First-principles data

Na3AsSe3(1 0 0) surface (space group #198) was studied in r2SCAN, where its non-dissociative H2 adsorption energy with the r2SCAN functional equals -0.07 eV.
NbFe3Ni12 (space group #229) was studied in r2SCAN, where its G-modulus equals 99 GPa and its Young's modulus of elasticity equals 259 GPa.
The point defect Al_i in Sc5Si3 (space group #193) was studied in r2SCAN, where its change in total magnetic moment of the cell on adding one Al atom equals 0.00 μ_B.
Within r2SCAN, Na6U2Mo4O21 (space group #2) is found to have a G-modulus of 21 GPa and a Young's modulus of elasticity of 54 GPa.